First-principles data

| crystal | case | method | remark | result |
|---|---|---|---|---|
| reaction Ru(dmpd)2* → Ru(CH3C(CH)CHC(CH2)CH3)(dmpd)* + H* on Ru(0001) | dmpd: 2,4-dimethylpentadienyl | optB88-vdW//rev-vdW-DF2 | this method puts whole depositions too far uphill | Δ<sub>r</sub>E for separately adsorbed species -3.06 eV |
| Mo (110), bare | reaction toluidine → C7H8N* + H* (by N-H scission; toluidine = p-toluidine), A = 1.12 nm² per cell | r2SCAN+rVV10 | not checked against measurements | E(adsorbed products) − E(separated reactants), with the surface annealed -3.85 eV |